## moly disilicide (MoSi<sub>2</sub>) in No. 139, P hopping between interstitial positions, P kicks out Si and occupies its site en route, parallel to [001], the direction of fastest transport
r²SCAN + harmonic transition-state theory results
remark: not checked against measurements; most of the impurity would be trapped at vacancies, so a measured diffusivity would be lower
log₁₀ D (D in m²/s) at 100 °C: -23.2
log₁₀ D (D in m²/s) at 400 °C: -15.6
log₁₀ D (D in m²/s) at 800 °C: -12.0
diffusion E<sub>a</sub> (local Arrhenius slope, 400 °C): 1.28 eV
common logarithm of the diffusion frequency factor D₀ in m²/s at 400 °C: -6.0